DFT results

According to HSE06 on r2SCAN geometries, a Ga atom (neighbours O at 1.84, 1.85, 1.89 and 1.89 Å; nearest metal Zn at 2.76 Å; 3.62 Å from the defect) at interstitial H (charge 0; as H on metal; nearest metals Zn at 1.8 Å, Zn at 1.9 Å, Zn at 3.0 Å, Ga at 3.2 Å and Zn at 3.3 Å) in amorphous Ga-Zn-O with Ga:Zn = 1:1 (remark: a learned potential made the glass; the structure isn't a minimum in HSE06; this method's Ga and In couplings were 30 to 70% too small in two measured radicals; the isotropic part lacks core polarization; this form is never the stable one in HSE06) has an isotropic ⁶⁹Ga hyperfine coupling of -14.6 MHz, a principal ⁶⁹Ga hyperfine value (smallest in size) of -13.4 MHz, a principal ⁶⁹Ga hyperfine value (middle in size) of -14.7 MHz and a principal ⁶⁹Ga hyperfine value (largest in size) of -15.6 MHz.

According to r²SCAN, a Ga atom (neighbours O at 1.87, 1.89, 1.92, 1.94 and 2.06 Å; nearest metal Ga at 2.89 Å; 4.52 Å from the defect) at an O vacancy (charge +1; the missing O was bonded to 2 Ga; nearest metals Ga at 1.9 Å, Ga at 2.9 Å, Ga at 3.1 Å, Ga at 3.4 Å and Ga at 3.5 Å) in amorphous form of Ga2O3 (remark: not checked against measurements; a learned potential made the glass; this method's Ga and In couplings were 30 to 70% too small in two measured radicals; the isotropic part lacks core polarization; this form is never the stable one in HSE06) has an isotropic ⁶⁹Ga hyperfine coupling of 37.2 MHz, a principal ⁶⁹Ga hyperfine value (smallest in size) of 36.1 MHz, a principal ⁶⁹Ga hyperfine value (middle in size) of 36.6 MHz and a principal ⁶⁹Ga hyperfine value (largest in size) of 38.9 MHz.